First-principles data

1. Ti3Ir2Au3 (P-62m): r²SCAN d_NN(Ti–Ir) 2.61 angstrom, d_NN(Ir–Au) 2.83 angstrom
2. KLi2NpBr6 (R3), Np-237 Mossbauer data: r²SCAN isomer shift (IS) at the Np site relative to NpAl2 29 mm/s
3. CsMnGa2(PO4)3·2H2O (C2/c): r2SCAN+U O 2p orbital occupancy per atom 5.0, occupied O 2p band centre relative to the VBM -4.06 eV
4. GeSbTe (Pnna): r2SCAN+rVV10 volume 32.4 Å³/atom
5. SbO2F (Cc): r2SCAN shifted to the HSE06 gap direct absorption onset at α = 1 μm⁻¹ 3.46 eV, theoretical absorption threshold measured from the band-gap energy 0.23 eV, direct absorption onset at α = 10 μm⁻¹ 4.25 eV, optical absorption coefficient for vertical transitions at a wavelength of 589 nm 0.00 per μm, ideal solar cell efficiency for a 0.5 μm thick absorber with direct absorption only 1.5 %
6. K2NbO2F3 (Pnma): r²SCAN formation energy from the elements -3.11 eV atom⁻¹
7. SrIrZnSn (R3m): r²SCAN average Bader volume of Sr 20.9 Å^3, average Bader volume of Ir 29.5 Å^3, average Bader volume of Zn 17.2 Å^3, average Bader volume of Sn 29.0 Å^3
8. Zr2PtGe (P21/m): r²SCAN reflectance at 450 nm 44 %, reflectance at 550 nm 45 %, reflectance at 633 nm 46 %, reflectance at 650 nm 47 %
9. Ti2ZnIn (I4/mmm): r²SCAN Ti 3d orbital occupancy per atom 3.0, centroid of the occupied Ti 3d PDOS (E_F = 0) -1.55 eV, Zn 3d orbital occupancy per atom 9.9, centroid of the occupied Zn 3d PDOS (E_F = 0) -7.32 eV, In 5s orbital occupancy per atom 1.3, centroid of the occupied In 5s PDOS (E_F = 0) -6.38 eV
10. alluaudite NaFe3(PO4)3: r2SCAN+U electric field gradient V_zz at Na -1.69 ×10²¹ V/m², EFG asymmetry parameter η at the Na site 0.94, magnitude of e²qQ/h at the Na site 4.24 MHz, highest Na NQR frequency 2.42 MHz
11. MgAl6O10 (Cm): r²SCAN d_NN(Al–O) 1.73 angstrom, d_NN(Mg–O) 1.87 angstrom
12. BaCaMgAs2 (Cmc21): r2SCAN+rVV10 stiffness coefficient c11 99.9 GPa, stiffness coefficient c12 37.6 GPa, stiffness coefficient c13 23.2 GPa, stiffness coefficient c22 86.9 GPa, stiffness coefficient c23 25.0 GPa, stiffness coefficient c33 62.5 GPa